Calculated properties

## B–O hydrolysis assisted by H₃PO₄(aq) in borosilicate glass modeled as the BF₂–OSi(OH)₃ cluster, 3 further explicit waters, etchant at 1 mol/L, associative path
PBE0-D3(BJ)/SMD//B3LYP-D4 results
remark: this method missed its lab check; a deeper minimum may come first, from which it would be higher
activation free energy at 25 °C (largest rise from the reactants or any earlier minimum): 47.8 kJ/mol
lg(k/s⁻¹) per bond from Eyring theory at 25 °C and c(etchant) = 1 mol/L: 4.4

## silicon–carbon bond rupture by HF together with a second HF in water for the Si(OSiH₃)₂(OH)–CH₃ cluster representing a low-k organosilicate, 3 further explicit waters, etchant at 1 mol/L, its parts already together, an alternative to the lowest path found, associative path
r2SCAN-D4/SMD//B3LYP-D4 results
remark: this method missed its lab check
activation free energy at 25 °C (largest rise from the reactants or any earlier minimum): 161.6 kJ/mol

## aqueous oxidation of the Si(OH)₂-Si back bond at an edge site of an H-capped Si10 cluster modelling silicon (100), by H₂O₂ with HCl, 3 further explicit waters, etchant at 1 mol/L, its parts already together, an alternative to the lowest path found, multistep oxidation
ωB97M-V/SMD//B3LYP-D4 results
remark: this method missed its lab check; probably too high, as this functional overestimates saddles with a long O-O bond
activation free energy at 25 °C (largest rise from the reactants or any earlier minimum): 103.9 kJ/mol

## aqueous cleavage of the Si-Br bond of Si(SiH3)3-Br (a cluster model of silicon after a halogen's etch) by HO2⁻ (keeping its O-O bond), 3 further explicit waters, etchant at 1 mol/L, an alternative to the lowest path found, associative path
LC-ωPBE-D3(BJ)/SMD//B3LYP-D4 results
remark: this method missed its lab check; rough, as a constrained structure stands in for a saddle
activation free energy at 25 °C (largest rise from the reactants or any earlier minimum): 24.5 kJ/mol